the Nb2Co2GaSb (110) surface in I-42d (thickness t = 4.1 Å) was studied in r²SCAN, where its mean distance to the nearest neighbour equals 2.330 Å, its distance between the film's outermost nuclei equals 2.780 Å and its shortest distance between two atoms equals 2.224 Å.
the HfZrAg (110) surface in I4mm (thickness t = 6.8 Å) was studied in r²SCAN, where its mean distance to the nearest neighbour equals 2.910 Å, its distance between the film's outermost nuclei equals 4.484 Å and its shortest distance between two atoms equals 2.875 Å.